Calculated properties

Ag2Cu3F8 (C2/m), (110) surface, 15.3 Å film; r2SCAN; surface energy: 0.3 J/m²
Ta2Mn (I4/mmm), (001) surface, 9.7 Å film; r2SCAN+rVV10; surface energy: 3.7 J/m²
trigonal NbHf₂C₃(10-10) surface (#164), 5.6 Å thick; PBEsol; surface energy: 3.8 J/m²
SrGaN (P4/nmm), (100) surface, 3.8 Å film; PBEsol; surface energy: 0.8 J/m²
tetragonal BeMgSe₂(110) surface (#122), 6.0 Å thick; r2SCAN; surface energy: 0.5 J/m²
orthorhombic NiFe₄Mn(010) surface (#38), 7.1 Å thick; MEAM (force field); surface energy: 2.2 J/m²
orthorhombic Mg₂SrO₃(100) surface (#71), 6.7 Å thick; r2SCAN+D3(BJ)-ATM; surface energy: 1.6 J/m²
orthorhombic BiZrHf(100) surface (#62), 11.2 Å thick; SevenNet-l3i5 (machine-learned potential); surface energy: 1.2 J/m²
monoclinic CoPS(010) surface (#14), 5.3 Å thick; SG4 (remark: doubtful: it includes the strain energy of another functional's geometry); surface energy: 1.6 J/m²
Sc6RuGa2 (P-62m), (10-10) surface, 19.8 Å film; LDA (remark: doubtful: it includes the strain energy of another functional's geometry); surface energy: 1.5 J/m²
Li5ReN4 (Pmmn), (010) surface, 13.4 Å film; MS-PBEl (remark: doubtful: it includes the strain energy of another functional's geometry); surface energy: 0.9 J/m²
hexagonal CdPbSe₂(10-10) surface (#186), 3.7 Å thick; r2SCAN; surface energy: 0.3 J/m²